Calculated properties

| crystal | space group | system | functional | remark | result |
|---|---|---|---|---|---|
| rhombohedral FeSc2CaO6 | R-3 | - | r2SCAN | - | cell parameter a 5.520 Å; lattice constant c 13.37 Å; crystal density 3.980 g/cm^3; average nearest-neighbor distance ⟨d_NN⟩ 1.976 Å |
| monoclinic HfCu2S2Se | C2/m | - | r²SCANh | - | computed smallest direct gap 1.699 eV |
| rhombohedral Pb2AuPt | R-3m | - | HSE06 | - | mean density of states in a window of roughly ±0.2 eV centred on E_F 0.370 states/eV per atom; Fermi velocity averaged over the Fermi surface 12.22 10⁵ m/s |
| GaAl4As4Sb | Imm2 | -0.75% biaxial strain in the (001) plane | SCAN+rVV10 | - | computed band-gap energy 1.18 eV |
| AsNO | I212121 | - | r2SCAN | - | atomic volume 14.8 Å³/atom |
| CuTi4Al5 | P4/mmm | +0.75% shear strain between [001] and [110] | TASK | - | mean density of states in a window of roughly ±0.2 eV centred on E_F 0.590 states/eV per atom |
| PtZn2Ge | P63/mmc | - | PET-OMat-S (machine-learned potential) | - | atomic volume 16.5 Å³/atom |
| hexagonal InZr4SiC2 | P-6m2 | - | r2SCAN | - | crystal density 6.374 g/cm^3; average nearest-neighbor distance ⟨d_NN⟩ 2.480 Å; cell parameter a 3.348 Å; lattice constant c 14.28 Å; mean In-site bond distance (CN = 12) 3.259 Å |
| tetragonal PdFeCaGe2 | I-4m2 | - | PBEsol | not the ground state | atomic volume 17.3 Å³/atom |
| MgCd2Cl6 | C2/m | on the lattice of MgZn2Cl6 | vdW-DF2 | doubtful | hole effective mass (harmonic mean over directions) 2.437 m₀ |
| cubic Xe | Im-3m | - | HSE06+D3 | - | energy relative to fcc 4.69 meV atom⁻¹ |
| trigonal Ga2Rh3Mn | P-3m1 | spins parallel | rev-vdW-DF2 | - | net magnetic moment μ 0.73 μB/atom |
| tetragonal AlPb2Mn5 | I4/mmm | - | PBEsol | doubtful | maximum spin magnetic moment on a single atom 2.857 μ_B |
| Ti10ON | P-1 | -1% uniaxial strain along [001] | r2SCAN | - | atomic volume 14.9 Å³/atom |
| triclinic SnSbF5 | P1 | on the lattice of GeSbF5 | HSEsol | - | computed smallest direct gap 5.068 eV |
| tetragonal Cu2SrO4 | I4_1/a | +2.4% shear strain between [110] and [001] | r2SCAN | doubtful: two programs disagree under PBEsol | effective mass of electrons 5.88 m₀ |